single gas-phase pair of neutral Pd and Ir atoms, lowest-lying state found, central collision (b = 0), energy in the centre-of-mass frame | scalar-relativistic Hartree-Fock (remark: not checked against measurements) | turning-point distance for a collision energy of 300 eV 0.967 angstrom | turning-point distance for a collision energy of 1000 eV 0.737 angstrom | turning-point distance for a collision energy of 3000 eV 0.542 angstrom
beta-Si₃N₄ (P6₃/m), O at the N position complexed with O at the N position, charge state 0, at the N site coordinated by 3 Si at 1.73–1.74 Å | r2SCAN (remark: such values missed their lab check) | initial-state shift in N 1s core-electron binding energy (ΔCEBE) from its perfect-crystal value, for a single atom 3.3 Å from the defect center -0.12 eV | initial-state shift in N 1s core-electron binding energy (ΔCEBE) from its perfect-crystal value, for a single atom 3.5 Å from the defect center 0.10 eV | initial-state shift in N 1s core-electron binding energy (ΔCEBE) from its perfect-crystal value, for a single atom 3.6 Å from the defect center 0.08 eV | initial-state N 1s core-level binding-energy shift relative to the perfect crystal (single atom 3.9 Å from the defect center, lower value of the 2 inequivalent sites at that distance) -0.12 eV | N 1s BE(defective) − BE(pristine), initial state only, single atom, higher-valued of 2 kinds of site at 3.9 Å from the defect centre 0.34 eV | initial-state shift in N 1s core-electron binding energy (ΔCEBE) from its perfect-crystal value, for a single atom 4.5 Å from the defect center -0.23 eV
gas-phase reaction Ga(guan) → Ga + guan, guan: N,N'-diisopropyl-2-dimethylamidoguanidinato | PBE0-D3(BJ) (remark: not checked against measurements) | bond strength as the dissociation enthalpy at T = 298 K 351.7 kJ mol⁻¹ | entropy of reaction at 298 K and 1 bar 139 J/(mol K)
polar orthorhombic (Pca21) ZrO2 with Al on 6.25% of the cation sites, compensating vacancies on 1.56% of the O sites and uncompensated vacancies on 1.56% of the O sites, stress-free, one quasi-random Zr30Al2O62 cell, uniform polarization reversal through the tetragonal structure | r2SCAN+rVV10 (remark: not checked against measurements) | spontaneous polarization P_s (half the switched charge along c) 48.5 μC/cm2
Ga-doped layered hexagonal Al₀.₇₅Sc₀.₂₅N (8.33% of cation sites, layers held flat), unstressed, disorder represented by a single Al₃₂Sc₁₂Ga₄N₄₈ quasirandom cell | r2SCAN+rVV10 | Al effective coordination number 4.6 | average first-shell bond length of Al 1.968 angstrom | Ga effective coordination number 4.4 | average first-shell bond length of Ga 1.999 angstrom | Sc effective coordination number 4.9 | average first-shell bond length of Sc 2.106 angstrom
CoSi2, B step (close-packed, with a triangular microfacet) on the (111) surface, fluorite structure, unreconstructed, terrace ending in a whole Si-Co-Si layer, one layer high, from the vicinal (331) surface with terraces 7.6 Å wide, third lowest-energy edge termination in PBEsol at midway chemical potentials, whose least coordinated atom is Co with 4 neighbours, with 1 fewer Si atom per period than the crystal and its terraces would have | RPBE on rescaled PBEsol geometries (remark: the same calculation in r2SCAN+rVV10 missed its lab check) | step energy per repeat unit at the midpoint of the pure-element chemical potential limits 1241 meV | step energy per unit length at chemical potentials midway between the pure-element limits 325.9 meV/Å | cobalt-rich step-edge formation energy per repeat (μ_Co at its pure-element value) 923 meV | silicon-rich step-edge formation energy per repeat (μ_Si at its pure-element value) 1559 meV
N_O in amorphous In-Ga-Zn-O (In:Ga:Zn = 1:1:4), avg. over sites | DD-PBE0 (remark: a learned potential made the glass; not checked against measurements, and a related check on crystals missed) | (+1/-1) charge transition level below the CBM 1.19 eV | (+1/-1) charge transition level above the VBM 2.08 eV
Si(100)-(2×1), with one H on each dimer atom, etch step (*Si)2(*SiH)SiH + CF2(g) → (*Si)2SiH-CF2-*SiH (CF2 inserting into the Si-Si dimer bond), 1.18 nm² cell | transition-state theory on rev-vdW-DF2//r2SCAN+rVV10 (remark: r2SCAN+rVV10 missed its lab check on barriers) | log10 r (r in s⁻¹ per free site) from the gas phase at 1 Torr, 25 °C -4.0 | log10 r (r in s⁻¹ per free site) from the gas phase at 1 Torr, 250 °C -1.7 | log10 r (r in s⁻¹ per free site) from the gas phase at 1 Torr, 600 °C -0.3 | log10 k_ads→TS (s⁻¹) at 25 °C, adsorbed state as reactant 4.3
Si(OH)(NH₂)₂(OSiH₃) + H₂O → Si(OH)₂(NH₂)₂ + SiH₃(OH) (in water), undissociated solutes at 1 mol L⁻¹ in pure water, no explicit solvent molecules | LC-ωPBE-D3(BJ)/SMD//B3LYP-D4 (remark: checked against only a few measurements) | free-energy change ΔG from reactants to products at 25 °C 8.2 kJ mol⁻¹
added Ba atom in a-SiCN:H (H content 39 at.%), q = 0, cell-to-cell mean | HSE06 on r2SCAN geometries (remark: not checked against measurements; the glass is a bond-switching model) | migration barrier over 10 Å from the lowest-energy site 2.44 eV
monoclinic HfO₂, N interstitial defect complexed with a H interstitial defect, overall spin moment 1 μB when the defect charge is +1, 0 μB when it is 0, metastable arrangement when it is +1 | HISS (remark: one charge is never the lowest (negative U); such values missed their lab check) | lattice relaxation energy in charge state +1, starting from the relaxed structure of charge state 0 1.65 eV | electron–phonon coupling strength (Huang–Rhys factor) in charge state +1, from the geometry of charge state 0 61 | effective phonon energy ħΩ in charge state +1, along the +1/0 configuration coordinate 24 meV | lattice relaxation energy in charge state 0, starting from the relaxed structure of charge state +1 1.96 eV | electron–phonon coupling strength (Huang–Rhys factor) in charge state 0, from the geometry of charge state +1 54 | effective phonon energy ħΩ in charge state 0, along the +1/0 configuration coordinate 33 meV
SiF₃N(CH₃)₂ on Si-terminated TaSi₂(101̄2) | detailed balance with unit sticking on rev-vdW-DF2 (remark: this method missed its lab check on binding energies) | log10 k_des(200 °C) in s⁻¹ 11.9 | log10 k_des(300 °C) in s⁻¹ 12.8 | log10 k_des(400 °C) in s⁻¹ 13.4
Al at the Σ9 (114)[11̄0] symmetric tilt grain boundary in bcc Mo, dopant on Mo site, 1.19 dopant atoms/nm² | LAK + Landauer transport (remark: the same calculation in r2SCAN missed its lab check on pure metals' clean boundaries; may not be converged) | increase in resistance-area product over the clean boundary -0.031 fΩ m² | Sharvin-corrected specific resistance 0.927 fΩ m² | electron reflection coefficient R (mean) 52.4 % | Landauer G/A 0.5646 ×10¹⁵ S/m²
aqueous-phase Si(CH₃)(NH₂)₂-NHSiH₃, prior to attack on the bond marked by the dash | B3LYP-D4/C-PCM | Si-N bond distance (bond to the leaving group) 1.739 angstrom
gaseous Mo(NtBu)Br2, name: dibromo(tert-butylimido)molybdenum | B2GP-PLYP-D3(BJ)//ωB97X-D3(BJ) (remark: not checked against measurements; spin-contaminated) | ionisation energy (vertical) 7.88 eV
substitutional Mg at the Cu site 3.5 Å below the Al-terminated θ-CuAl₂(001) surface | BEEF-vdW on rescaled rev-vdW-DF2 geometries (remark: the same calculation in rev-vdW-DF2 missed its lab check on pure metals) | Mg_Cu defect formation energy with chemical potentials from solid Mg and solid Cu 1.62 eV
gaseous NsBu2, name: di-sec-butylaminyl radical | B2GP-PLYP-D3(BJ)//ωB97X-D3(BJ) (remark: not checked against measurements) | ionisation energy (vertical) 8.63 eV | adiabatic ionisation potential (AIP) for forming the rearranged cation 4.49 eV | vertical electron affinity 0.53 eV | vertical detachment energy (VDE) of the anion 0.94 eV
gas-phase reaction GeMe3(OEt) → GeMe3 + OEt | a collision-limit estimate on ωB97M-V//PBE0-D3(BJ) (remark: not checked against measurements) | log10 of the upper limit to the high-pressure-limit rate constant (s⁻¹) at 200 °C -22.9 | log10 of the upper limit to the high-pressure-limit rate constant (s⁻¹) at 300 °C -15.5 | log10 of the upper limit to the high-pressure-limit rate constant (s⁻¹) at 400 °C -10.2
indium gallium oxide (amorphous, 2 In per 1 Ga), In atom (bonded to 6 O; 3.90 Å from the defect) at interstitial H (charge -1; as a hydroxyl; nearest metals Ga at 2.4 Å, In at 2.4 Å, Ga at 2.4 Å, In at 2.7 Å and Ga at 2.7 Å) | HSE06 on r2SCAN geometries (remark: such values missed their lab check, which had only other elements; a learned potential made the glass; the structure isn't a minimum in HSE06; metals trap two of the electrons, and in HSE06 such forms are almost never as stable as charge +1) | quadrupole coupling constant C_Q of ¹¹⁵In -307 MHz
gas-phase dissociative electron attachment e⁻ + Ni(NMe2)2 → Ni(NMe2)⁻ + NMe2 | B2GP-PLYP-D3(BJ)//ωB97X-D3(BJ) (remark: not checked against measurements; a ground state's spin is unsure) | thermodynamic threshold (T = 0 K) 2.33 eV
wurtzite GaN with Ca on 4.17% of the cation sites and Zr on 4.17% of the cation sites, stress-free, one quasi-random Ga44Ca2Zr2N48 cell | LDA (remark: not checked against measurements) | cell length a 3.195 angstrom | unit-cell parameter c 5.167 angstrom
tetragonal PbTiO₃, W at the Pb position | DD-RSH-CAM (remark: spin-orbit coupling matters here, and is left out; less sure for a partly filled d or f shell) | (+4/+3) charge transition level above the VBM 1.26 eV | (+4/+3) charge transition level below the CBM 2.62 eV | (+3/+2) charge transition level above the VBM 1.93 eV | (+3/+2) charge transition level below the CBM 1.95 eV
the reaction CH2CHCH2O* + O* → CHCHCH2O* + OH* on Co(0001) | rev-vdW-DF2 | TS C···H distance (bond cleavage) 1.53 angstrom | H···O distance in the TS geometry (bond making) 1.26 angstrom | transition-state imaginary-mode wavenumber with immobile slab atoms, sign dropped 1559 1/cm | Bader charge on the adsorbate in the transition state (net) -1.71 e | E_ZPE(TS) − E_ZPE(IS) -0.14 eV
polar orthorhombic (Pca21) HfO2 with Al on 6.25% of the cation sites and compensating vacancies on 1.56% of the O sites, clamped to the polar phase's (001) plane at -3% biaxial strain, in its own lowest orientation, one quasi-random Hf30Al2O63 cell | PBEsol (remark: not checked against measurements) | ΔE relative to the polar Pca2_1 film -55.3 meV per formula unit
amorphous In-Ga-Zn oxide (In:Ga:Zn = 1:3:6), Zn atom (neighbours O at 1.85, 1.90 and 1.93 Å; nearest metal Ga at 3.18 Å; 2.32 Å from the defect) at an O vacancy (charge +2; the missing O was bonded to 1 In and 2 Zn; nearest metals In at 2.1 Å, Zn at 2.3 Å, Zn at 3.0 Å, Ga at 3.3 Å and Zn at 3.4 Å) | r2SCAN ΔSCF (remark: not checked against measurements; a learned potential made the glass; without the cell's charged background, about 0.2 eV higher per unit of positive charge) | Zn 2p core-level binding energy shift relative to the Zn average in the defect-free film 0.72 eV
gaseous TiF2Cl2, name: dichlorodifluorotitanium | PBE0-D3(BJ)//ωB97X-D3(BJ) (remark: not checked against measurements) | IE_ad 11.43 eV | vertical electron affinity 1.73 eV | adiabatic electron affinity 2.42 eV | vertical detachment energy (VDE) of the anion 3.08 eV
aqueous [Ni(C3H4N2)(H2O)5]²⁺, octahedral, triplet, ligand bound by 1 ring N, protonated at ring N; ligand, in any protonation state: pyrazole | ωB97M-V/SMD//B3LYP-D4 with no outer waters | IAO charge on Ni 1.39 e | intrinsic atomic orbital charge on the pyrazole ligand 0.12 e | average intrinsic atomic orbital (IAO) charge per coordinated water molecule 0.10 e | highest IAO charge on any H atom 0.437 e | spin population at the Ni center 1.77
single gas-phase pair of neutral Mn and Cu atoms, zero of energy at infinitely separated atoms, lowest electronic state obtained | scalar-relativistic ωB97M-V (remark: not checked against measurements) | interaction energy at a separation of 0.25 Å 7803.6 eV | interaction energy at a separation of 0.3 Å 5043.1 eV | interaction energy at a separation of 0.35 Å 3442.2 eV | interaction energy at a separation of 0.4 Å 2433.1 eV | interaction energy at a separation of 0.45 Å 1674.0 eV | interaction energy at a separation of 0.5 Å 1170.0 eV
a-HfO₂/a-InGaZnO₄ interface with a nearby oxygen vacancy, 5.2 Å deep in a-InGaZnO₄ from interface 2, bonded to 1 Ga and 2 In, for E_F at the valence band edge of a-InGaZnO₄ and O₂ molecules as the reservoir | HISS (remark: one site in one model; not checked against measurements) | defect formation energy in charge state 0 3.76 eV
gas-phase reaction TiH(OMe)3 → Ti(OMe)2 + MeOH | transition-state theory on CCSD(T)//PBE0-D3(BJ) (remark: not checked against measurements; the saddle lies below the separated products; the products need a change of spin) | log10(k∞/s⁻¹) at 200 °C -12.4 | log10(k∞/s⁻¹) at 300 °C -7.1 | log10(k∞/s⁻¹) at 400 °C -3.9
the gas-phase dissociation HfCl3(NH2) → HfCl3 + NH2 | PBE0-D3(BJ)//ωB97X-D3(BJ) (remark: not checked against measurements) | D_0 4.54 eV
Lu₂Ni₁₂As₇ (P6̄), relaxed using the r2SCAN functional | PBEsol | product of bulk resistivity and electron mean free path for current along a, with constant mean free path 52.2 ×10⁻¹⁶ Ω m² | resistivity–mean free path product for transport along c, constant-λ approximation 14.3 ×10⁻¹⁶ Ω m² | ρλ product (constant mean free path, from the direction-averaged conductivity) 27.7 ×10⁻¹⁶ Ω m²